Computed values

pseudowollastonite-type strontium metasilicate, Ca_{Sr} (site 2 of 2), substituted fraction x = 1/6 by DD-RSH-CAM => theoretical widest gap near the Fermi level 8.997 eV, theoretical gap between filled and empty levels 8.997 eV
quicklime in #194, (11-20)-oriented surface, 9.9 Å slab by hybrid DFT (HSE06) => theoretical smallest direct gap 3.654 eV; vs experiment: bulk CaO (NaCl structure, Fm-3m): smallest direct gap = 6.88 eV (2 K, at X)
ZrRh5Si in #123 by hybrid DFT (HSE06) => density of states within about 0.4 eV of the Fermi level 0.534 states/eV per atom
orthorhombic bismuth trifluoride, V_{F}⁰ (3-fold site), 32-atom host supercell by hybrid DFT (HSE06) => mean outward shift of the defect site's first shell of neighbours -0.006 Å, largest shift of a host atom 0.365 Å
bismuth sodium titanate in #99 by hybrid DFT (HSE06) => theoretical widest gap near the Fermi level 3.904 eV, theoretical gap between filled and empty levels 3.904 eV; vs experiment: Na0.5Bi0.5TiO3 (alloy, R3c): optical gap = 3.03 eV (ceramic, UV-visible)
BeGeN2 in I-42d, (110) surface, 5.9 Å film by PET-OMAD-S (machine-learned potential) => surface energy 2.17 J/m2
YMn2B2 in I4/mmm, (100) surface, 6.9 Å film by mBEEF (remark: doubtful) => work function 3.87 eV
MgY3Zn4 in R-3m, neutral Y-on-Mg antisite, 32-atom cell by hybrid DFT (HSE06) => density of states within about 0.4 eV of the Fermi level 0.524 states/eV per atom
BaCa in P4/nmm, (100) surface, 9.3 Å film by DFT (PBEsol) => surface energy 0.44 J/m2
Ta3Mo in #225, V_{Mo}⁰, 32-atom host supercell by DFT (LDA) => density of states within about 0.4 eV of the Fermi level 1.093 states/eV per atom
MnPt7 in #139, O_{i}⁰, 32-atom host supercell by DFT (r2SCAN) => density of states within about 0.4 eV of the Fermi level 0.935 states/eV per atom, spin polarisation near the Fermi level -0.16 %, largest spin moment on one atom 4.204 μB
V4Ru4Ir5 in I4/m by rev-vdW-DF2 (remark: doubtful: it includes the strain energy of another functional's geometry) => formation energy -0.31 eV/atom
tetragonal perovskite SnTiO3 by DFT (PBEsol) => shear modulus (Hill average) 38.73 GPa, Young's modulus (Hill average) 99.29 GPa, elastic constant C11 198.3 GPa, elastic constant C12 89.21 GPa, elastic constant C13 60.39 GPa, elastic constant C33 55.23 GPa
Ga3Al2B10P15 in #1, large pair separation by DFT (PBEsol) (remark: doubtful: the reference from which the result counts may be unsound) => interaction energy of the pair (negative for attraction) -0.061 eV
Mn3Ge in P63/mmc, Ga substituting for Ge, 25% Ga by DFT (PBEsol) => lattice constant a 5.079 Å, lattice constant c 4.102 Å, mean distance from the doped site to its 12 nearest neighbours 2.547 Å, change in volume per atom -0.352 %
Nb4NiPdS8 in #2 by PET-OMat-S (machine-learned potential) => bulk modulus 94 GPa
Na16SbSe15 in #156 by DFT (r2SCAN) => theoretical gap between filled and empty levels 0.000 eV
CsMnVCl6 in #149, (11-20)-oriented surface, 12.6 Å slab by WC => density of states within about 0.2 eV of the Fermi level 0.531 states/eV per atom, spin polarisation near the Fermi level 100 %, largest spin moment on one atom 4.599 μB
tetragonal PbTiO3 in P4mm, Lu substituting for Ti, 1 in 8 by mBEEF (remark: doubtful: it includes the strain energy of another functional's geometry) => substitution energy 1.41 eV
MgTi5N6 in #12, (010)-oriented surface, 13.4 Å slab by hybrid DFT (HSE06) => density of states within about 0.2 eV of the Fermi level 0.271 states/eV per atom
Cd6HgSe7 in R3m, neutral Li interstitial, 42-atom cell, from the pure elements by DFT (PBEsol) => formation energy -0.75 eV
CaAuAs in #187, (11-20)-oriented surface, 19.5 Å slab by HSE12s => theoretical band gap 0.00 eV
V3Cr5 in P4/mmm by HSE12s => density of states within about 0.4 eV of the Fermi level 0.566 states/eV per atom
SrO4Cl2, V_{Sr}⁰ in a sheet, 28-atom host supercell by MS0 => net spin moment of the cell 2 μB, largest spin moment on one atom 0.085 μB